First-principles data

Compound, Space group, Case, Functional, Remark, Calculated band gap [eV]
tetragonal VTiTaC3, I4mm, -0.8% (001) biaxial strain, r²SCAN, -, 0.0
thortveitite-type In2Si2O7, -, +1.5% (100) biaxial strain, r²SCAN, -, 3.2
rhombohedral ordered Cd0.5Mg0.5CS3, R-3, +1% (0001) biaxial strain, HSE06@PBE, -, 1.9
monoclinic CaPbHfTiO6, Pm, at 3 GPa, LAK, "doubtful: the cells may differ in a second way, such as a distortion that only some of them made, so their differences needn't come from the stated change", 2.9